First-principles data

Calculations on the Ge_Al–Mg_Al center in wurtzite AlN (P63mc) (charge +1, spin 1/2, about Cs symmetry, nucleus: N with 4 Al at 1.88 to 1.90 Å, 2.9 Å from the atom with the most spin) with DD-PBE0 on HSE06 geometries yield an isotropic part of the nitrogen-14 hyperfine tensor of 2.37 MHz, a dipolar hyperfine coupling T of ¹⁴N (A∥ = A_iso + 2T) of 3.39 MHz, a ¹⁴N nuclear quadrupole coupling constant of 0.40 MHz and an atomic spin population (Voronoi partitioning) of 0.060 electrons.